Relaxed structures from a DFT study of Se on P's site at the P core of the 30° Shockley partial in InP (F-43m)

They can include metastable forms and reference structures, such as a clean host or a free molecule. Learned potentials proposed many of the starting structures, and made any amorphous part.

The defect in the dipole's cell (In288P287Se, net moment 1 μB), relaxed in r2SCAN:
576
Lattice="22.3452 -20.4671 0.9988 21.172 20.4671 -0.9253 0 0 16.707" pbc="T T T"
P 13.01 9.802 -0.406
In 27.552 7.222 -0.255
P 27.517 9.779 -0.254
In 15.443 10.638 -0.275
In 29.91 10.654 -0.339
P 17.899 6.387 -0.229
P 25.145 6.375 -0.195
In 20.318 7.228 -0.192
P 20.289 9.784 -0.206
In 22.703 10.632 -0.201
P 15.468 13.197 -0.248
P 22.705 13.189 -0.159
In 17.893 14.044 -0.169
In 25.113 14.042 -0.193
In 25.22 3.82 -0.136
P 17.963 16.601 -0.074
P 25.145 16.599 -0.106
In 20.387 17.467 -0.051
In 15.812 0.424 0.021
In 22.941 0.414 0.02
P 13.462 -0.457 0.071
In 27.996 -2.978 0.233
In 13.514 -3.009 0.279
P 30.529 -7.228 0.39
P 32.974 -3.74 0.368
In 11.175 -6.525 0.487
In 32.949 -6.319 0.483
P 11.19 -4.014 0.502
P 8.74 -7.272 0.626
In 6.366 -2.987 0.759
In 35.415 -2.926 0.851
P 6.446 -0.417 0.946
In 4.095 0.443 1.001
P 42.954 -0.441 1.106
In 40.561 0.424 1.171
P 35.616 -0.395 1.282
P 4.399 2.996 1.251
P 6.929 6.41 1.424
In 6.804 3.87 1.452
In 35.924 3.886 1.521
P 35.969 6.437 1.559
In 9.374 7.217 1.634
P 33.52 3.127 1.69
In 31.146 7.29 1.703
P 31.13 9.835 1.732
In 11.8 10.68 1.667
P 9.905 -0.627 1.778
P 11.915 2.907 1.764
P 14.25 6.383 1.764
P 28.763 6.387 1.828
In 16.677 7.23 1.85
P 16.657 9.788 1.824
In 26.313 10.626 1.841
In 14.326 3.823 1.852
In 28.827 3.827 1.888
P 21.526 6.376 1.903
In 23.938 7.223 1.893
P 23.905 9.779 1.885
In 19.078 10.634 1.881
P 19.093 13.192 1.922
P 26.305 13.181 1.882
In 21.509 14.045 1.938
P 31.262 -0.453 1.977
P 19.185 2.975 1.95
P 26.428 2.97 1.956
In 21.598 3.821 1.966
P 21.566 16.603 2.033
In 23.978 17.469 2.006
P 24.177 -0.442 2.104
In 12.195 0.357 2.126
In 19.337 0.424 2.121
In 26.576 0.416 2.068
P 16.937 -0.428 2.164
P 19.526 -17.483 2.301
In 21.93 -16.617 2.256
P 22.003 -14.06 2.338
In 24.414 -13.204 2.349
In 21.993 -6.391 2.336
P 21.928 -3.837 2.256
In 17.09 -2.981 2.289
In 24.341 -2.992 2.266
In 33.505 0.661 2.333
In 17.198 -13.191 2.399
P 17.201 -10.638 2.425
P 24.444 -10.648 2.372
In 19.607 -9.791 2.375
In 26.864 -9.805 2.417
P 19.583 -7.237 2.353
P 26.857 -7.248 2.382
In 14.746 -6.395 2.44
P 14.695 -3.839 2.387
P 29.232 -3.838 2.354
In 31.651 -2.949 2.392
In 29.278 -6.394 2.458
In 9.953 -3.058 2.528
P 31.73 -10.679 2.562
In 12.374 -9.814 2.564
P 12.355 -7.266 2.603
P 34.164 -7.214 2.6
In 7.533 -6.432 2.725
In 36.599 -6.396 2.829
P 7.556 -3.887 2.799
P 36.657 -3.838 2.921
In 39.104 -3.008 3.021
In 7.888 0.387 2.972
P 2.971 -0.435 3.105
P 39.366 -0.459 3.241
In 0.583 0.433 3.162
In 36.976 0.374 3.352
P 8.131 2.931 3.43
P 37.096 2.958 3.573
P 10.591 6.321 3.737
In 34.773 7.269 3.664
In 10.588 3.741 3.763
In 32.379 3.987 3.806
P 32.344 6.515 3.795
In 13.012 7.22 3.835
P 13.009 9.792 3.773
In 29.926 10.656 3.834
In 27.557 7.235 3.918
P 27.525 9.791 3.92
In 15.436 10.641 3.902
P 15.456 13.203 3.93
P 15.538 2.966 3.975
P 30.035 2.968 3.963
In 17.961 3.817 4.026
In 25.219 3.822 4.036
P 17.891 6.375 3.951
P 25.152 6.378 3.978
In 20.311 7.222 3.986
P 20.287 9.78 3.971
In 22.702 10.631 3.976
P 22.712 13.191 4.017
In 17.882 14.043 4.012
In 25.122 14.047 3.983
In 30.122 0.388 4.105
P 22.816 2.97 4.061
P 17.942 16.6 4.116
P 25.178 16.609 4.071
In 20.363 17.465 4.13
P 27.733 -0.452 4.194
P 20.58 -0.438 4.194
In 15.668 0.415 4.226
In 22.974 0.418 4.182
P 23.126 -17.474 4.341
In 20.717 -2.989 4.338
P 13.239 -0.44 4.345
In 18.313 -16.628 4.398
In 25.541 -16.609 4.355
P 25.629 -14.052 4.437
In 20.793 -13.207 4.432
P 23.208 -7.242 4.432
In 18.376 -6.394 4.443
P 18.316 -3.84 4.368
P 25.565 -3.847 4.373
In 27.983 -2.993 4.416
P 18.387 -14.066 4.474
In 28.05 -13.197 4.515
P 20.812 -10.649 4.461
P 28.092 -10.639 4.519
In 15.999 -9.797 4.523
In 23.225 -9.798 4.457
P 15.974 -7.246 4.509
In 25.627 -6.401 4.46
P 32.988 -3.727 4.542
In 13.476 -2.991 4.469
P 13.601 -10.655 4.619
In 30.521 -9.79 4.631
P 30.533 -7.219 4.567
In 11.122 -6.374 4.677
In 32.953 -6.309 4.659
P 11.069 -3.796 4.703
P 8.735 -7.261 4.801
In 6.421 -3.008 4.923
In 35.455 -2.968 5.021
P 6.655 -0.445 5.071
In 33.591 0.655 5.131
In 4.244 0.431 5.168
P 42.878 -0.442 5.295
In 40.488 0.428 5.374
P 4.434 2.988 5.425
P 35.836 -0.471 5.485
In 6.871 3.831 5.497
P 6.93 6.391 5.597
In 35.95 3.894 5.677
P 35.977 6.442 5.74
In 9.363 7.216 5.792
In 11.797 10.679 5.84
P 11.84 2.886 5.925
P 33.563 3.105 5.863
P 14.232 6.359 5.945
In 31.14 7.295 5.903
P 31.129 9.837 5.915
In 14.275 3.793 6.03
In 28.815 3.831 6.03
P 28.757 6.39 6.001
In 16.661 7.216 6.025
P 16.65 9.777 5.997
In 26.312 10.619 6.018
P 19.196 2.974 6.125
P 26.419 2.969 6.129
In 21.607 3.821 6.142
P 21.53 6.376 6.078
In 23.941 7.22 6.067
P 23.904 9.776 6.061
In 19.072 10.626 6.056
P 19.092 13.184 6.094
P 26.3 13.173 6.062
In 21.507 14.042 6.11
P 31.468 -0.381 6.181
P 21.565 16.6 6.199
In 23.974 17.473 6.167
P 16.98 -0.44 6.269
P 24.151 -0.447 6.293
In 19.371 0.423 6.261
In 26.54 0.416 6.268
In 21.916 -16.614 6.434
P 21.926 -3.84 6.44
In 17.106 -2.992 6.447
In 24.338 -2.996 6.447
P 19.509 -17.48 6.478
P 21.999 -14.056 6.515
In 24.411 -13.197 6.523
P 24.445 -10.64 6.548
P 19.583 -7.238 6.536
In 21.993 -6.393 6.517
P 14.717 -3.864 6.524
P 29.258 -3.813 6.528
In 12.095 0.387 6.523
In 17.205 -13.189 6.574
P 17.203 -10.636 6.607
In 19.61 -9.792 6.555
In 26.866 -9.793 6.6
P 26.866 -7.234 6.561
In 14.761 -6.417 6.6
In 29.289 -6.374 6.635
In 31.681 -2.904 6.569
P 31.729 -10.679 6.737
In 12.379 -9.834 6.705
P 12.367 -7.289 6.703
P 34.16 -7.215 6.776
In 7.53 -6.456 6.909
In 9.931 -3.112 6.912
In 36.595 -6.4 7.018
P 7.529 -3.91 7.006
P 36.643 -3.844 7.129
In 39.081 -2.993 7.209
P 2.972 -0.43 7.216
In 0.585 0.437 7.293
In 7.665 0.434 7.258
P 39.304 -0.441 7.462
In 36.913 0.454 7.606
P 8.092 2.957 7.594
P 9.926 -0.634 7.732
P 37.095 3.009 7.763
In 34.762 7.274 7.842
In 10.565 3.743 7.944
P 10.576 6.323 7.905
P 13.006 9.791 7.947
In 32.364 3.903 7.955
P 32.352 6.456 7.964
In 12.999 7.219 8.009
In 29.912 10.64 8.015
P 15.558 2.974 8.137
P 29.998 3.001 8.129
P 17.898 6.387 8.124
In 27.552 7.218 8.099
P 20.286 9.782 8.148
P 27.516 9.774 8.099
In 15.436 10.632 8.079
P 15.464 13.192 8.106
In 30.176 0.454 8.21
P 22.817 2.967 8.242
In 17.972 3.835 8.194
In 25.222 3.819 8.217
P 25.145 6.374 8.158
In 20.318 7.227 8.161
In 22.7 10.627 8.152
P 22.699 13.184 8.194
In 17.889 14.041 8.184
In 25.107 14.032 8.159
P 25.128 16.588 8.245
P 27.783 -0.434 8.341
P 17.957 16.598 8.28
In 20.378 17.466 8.303
P 13.524 -0.486 8.449
P 20.55 -0.434 8.38
In 15.862 0.437 8.368
In 22.95 0.414 8.37
P 23.128 -17.473 8.509
In 25.548 -16.609 8.508
P 18.304 -3.837 8.549
P 25.576 -3.838 8.55
In 20.707 -2.986 8.517
In 18.324 -16.617 8.584
P 25.628 -14.053 8.606
In 20.796 -13.203 8.611
P 20.817 -10.645 8.639
In 23.229 -9.795 8.636
P 23.215 -7.239 8.61
In 18.367 -6.393 8.623
In 25.632 -6.393 8.637
In 13.553 -3.042 8.633
In 27.996 -2.978 8.586
P 18.391 -14.057 8.654
In 28.054 -13.213 8.678
P 28.091 -10.65 8.695
In 15.987 -9.8 8.702
P 15.962 -7.245 8.693
P 30.528 -7.222 8.744
P 32.974 -3.738 8.721
P 13.58 -10.639 8.8
In 30.516 -9.793 8.804
In 11.182 -6.573 8.837
In 32.949 -6.316 8.836
P 11.23 -4.057 8.844
P 8.741 -7.287 8.978
In 6.348 -3.015 9.099
In 35.415 -2.925 9.204
P 6.383 -0.45 9.255
In 4.051 0.466 9.359
P 42.938 -0.442 9.463
In 40.549 0.426 9.526
P 35.617 -0.394 9.636
P 4.402 3.003 9.606
In 6.855 3.831 9.658
P 6.922 6.388 9.78
In 35.924 3.885 9.876
P 35.969 6.436 9.916
P 9.987 -0.645 9.979
P 33.519 3.127 10.045
In 9.358 7.216 9.961
In 11.797 10.678 10.015
P 11.896 2.923 10.069
P 14.248 6.384 10.113
In 31.147 7.287 10.059
P 31.132 9.832 10.089
In 14.31 3.827 10.193
In 28.827 3.826 10.242
P 28.763 6.386 10.182
In 16.675 7.23 10.203
In 23.941 7.224 10.246
P 16.655 9.787 10.177
P 23.907 9.78 10.238
In 19.077 10.633 10.235
In 26.316 10.626 10.194
P 26.309 13.183 10.232
P 31.262 -0.453 10.332
P 19.191 2.976 10.301
P 26.428 2.97 10.31
In 21.603 3.823 10.318
P 21.529 6.378 10.256
P 19.09 13.19 10.275
In 21.506 14.042 10.292
In 26.577 0.416 10.423
P 21.558 16.6 10.386
In 23.969 17.461 10.356
P 16.972 -0.431 10.506
P 24.177 -0.441 10.46
In 12.263 0.405 10.453
In 19.364 0.426 10.471
In 21.922 -16.615 10.606
P 21.93 -3.836 10.613
In 17.11 -2.985 10.64
In 24.342 -2.992 10.621
P 19.52 -17.482 10.655
P 22.001 -14.058 10.693
In 24.414 -13.205 10.698
P 24.443 -10.648 10.727
In 19.608 -9.792 10.729
P 19.584 -7.238 10.71
P 26.856 -7.246 10.739
In 21.994 -6.391 10.691
P 14.721 -3.857 10.742
P 29.231 -3.837 10.709
In 31.651 -2.949 10.746
In 33.506 0.661 10.688
In 17.198 -13.192 10.753
P 17.202 -10.639 10.781
In 26.863 -9.803 10.773
In 14.759 -6.412 10.792
In 29.277 -6.393 10.813
In 9.974 -3.112 10.83
P 31.727 -10.679 10.912
In 12.379 -9.829 10.918
P 12.366 -7.282 10.955
P 34.162 -7.215 10.952
In 7.54 -6.44 11.075
P 7.566 -3.888 11.133
In 36.598 -6.397 11.182
In 7.842 0.41 11.161
P 36.655 -3.839 11.275
In 39.101 -3.009 11.376
P 2.945 -0.444 11.452
In 0.562 0.434 11.517
P 39.363 -0.46 11.599
In 36.973 0.373 11.709
P 8.157 2.92 11.726
P 37.095 2.957 11.929
In 34.773 7.271 12.021
In 10.613 3.75 12.098
P 10.591 6.326 12.068
P 13.009 9.794 12.123
In 32.379 3.988 12.161
P 32.344 6.516 12.151
In 13.014 7.223 12.184
In 29.927 10.662 12.189
P 15.543 2.973 12.312
P 30.035 2.968 12.318
P 17.895 6.38 12.302
P 25.154 6.38 12.333
In 20.315 7.225 12.339
In 27.558 7.238 12.272
P 20.29 9.783 12.324
P 27.526 9.794 12.275
In 15.436 10.642 12.255
In 22.705 10.633 12.33
P 15.456 13.203 12.283
In 25.125 14.046 12.336
P 22.817 2.971 12.415
In 17.966 3.823 12.374
In 25.219 3.824 12.39
P 22.715 13.192 12.369
In 17.882 14.043 12.366
P 25.182 16.608 12.416
P 27.732 -0.451 12.55
In 22.976 0.419 12.539
In 30.121 0.389 12.46
P 17.942 16.6 12.47
In 20.363 17.463 12.486
P 13.292 -0.444 12.635
P 20.582 -0.435 12.556
In 15.706 0.424 12.557
P 23.115 -17.475 12.693
In 25.528 -16.609 12.686
P 18.318 -3.839 12.729
P 25.564 -3.845 12.73
In 20.719 -2.987 12.695
In 18.312 -16.627 12.754
P 18.386 -14.065 12.83
P 25.625 -14.054 12.791
In 20.791 -13.207 12.786
P 20.811 -10.648 12.817
In 23.223 -9.797 12.811
P 23.207 -7.241 12.788
In 18.376 -6.392 12.799
In 25.626 -6.4 12.815
In 13.487 -2.997 12.807
In 27.983 -2.992 12.772
In 28.049 -13.206 12.854
P 28.092 -10.647 12.874
In 16 -9.797 12.88
P 15.975 -7.246 12.871
P 30.532 -7.222 12.921
P 32.988 -3.729 12.896
P 13.601 -10.654 12.98
In 30.52 -9.794 12.982
In 11.127 -6.374 13.017
In 32.952 -6.311 13.012
P 11.078 -3.794 13.021
P 8.737 -7.253 13.157
In 6.428 -3.019 13.261
P 6.681 -0.446 13.32
In 35.454 -2.969 13.376
In 4.25 0.41 13.487
In 33.591 0.654 13.486
P 42.877 -0.444 13.656
In 40.487 0.427 13.732
In 6.802 3.834 13.698
P 35.835 -0.472 13.841
P 4.405 2.969 13.77
P 6.936 6.372 13.946
In 35.95 3.895 14.034
P 35.977 6.443 14.097
In 9.374 7.206 14.127
P 11.87 2.899 14.247
P 33.563 3.104 14.218
In 11.797 10.677 14.19
P 14.242 6.37 14.295
In 31.14 7.302 14.257
P 31.129 9.844 14.27
In 14.302 3.804 14.376
In 28.815 3.833 14.384
P 21.531 6.378 14.432
P 28.758 6.392 14.355
In 16.67 7.225 14.378
In 23.943 7.224 14.421
P 16.655 9.784 14.35
P 23.907 9.78 14.415
In 19.078 10.63 14.41
In 26.316 10.627 14.373
P 19.097 13.188 14.447
P 26.307 13.183 14.416
P 31.468 -0.382 14.535
P 19.194 2.977 14.478
P 26.419 2.971 14.483
In 21.605 3.822 14.496
In 21.512 14.044 14.464
In 23.987 17.47 14.521
P 16.968 -0.432 14.631
In 19.361 0.425 14.619
In 26.538 0.417 14.623
P 21.575 16.603 14.552
P 24.149 -0.445 14.652
In 12.063 0.364 14.746
P 19.509 -17.481 14.833
In 21.915 -16.615 14.789
P 21.924 -3.837 14.798
In 17.094 -2.985 14.801
In 24.336 -2.994 14.803
P 21.996 -14.057 14.869
In 17.204 -13.187 14.931
In 24.406 -13.195 14.873
P 24.444 -10.64 14.902
In 19.608 -9.789 14.91
P 19.58 -7.235 14.893
P 26.866 -7.236 14.914
In 21.991 -6.391 14.872
P 14.702 -3.849 14.885
P 29.259 -3.815 14.882
In 31.68 -2.905 14.922
P 17.202 -10.634 14.965
In 26.866 -9.795 14.951
In 14.754 -6.403 14.955
In 29.29 -6.377 14.989
P 31.728 -10.689 15.089
In 12.375 -9.817 15.062
P 12.358 -7.27 15.06
P 34.16 -7.217 15.129
In 9.947 -3.056 15.224
In 7.535 -6.43 15.267
In 36.595 -6.401 15.372
P 7.543 -3.881 15.357
P 36.644 -3.844 15.482
In 39.083 -2.994 15.564
P 3.003 -0.432 15.56
In 7.702 0.235 15.556
In 0.607 0.432 15.643
P 39.305 -0.442 15.819
Se 8.111 2.955 15.944
P 10.017 -0.605 15.954
In 36.914 0.453 15.961
P 37.097 3.008 16.117
In 34.761 7.282 16.196
In 10.769 3.799 16.327
In 32.364 3.905 16.308
P 10.585 6.348 16.263
P 32.352 6.458 16.316
In 13.022 7.235 16.363
P 15.556 2.972 16.493
P 29.998 3.002 16.482
In 17.969 3.833 16.548
In 30.176 0.454 16.564
P 22.814 2.968 16.596
P 20.537 -0.432 16.741
P 27.784 -0.435 16.695
P 23.134 -17.476 16.862
In 18.325 -16.618 16.939
In 25.547 -16.603 16.866
P 18.292 -3.83 16.905
P 25.577 -3.838 16.903
In 20.698 -2.984 16.872
P 18.391 -14.058 17.008
P 25.624 -14.051 16.957
In 20.796 -13.202 16.966
In 28.048 -13.221 17.024
P 28.093 -10.658 17.044
P 20.817 -10.645 16.993
In 23.228 -9.795 16.989
P 15.953 -7.234 17.049
P 23.215 -7.239 16.963
In 18.36 -6.386 16.978
In 25.632 -6.393 16.989
In 15.983 -9.79 17.057
P 13.576 -10.63 17.154
In 30.518 -9.799 17.158
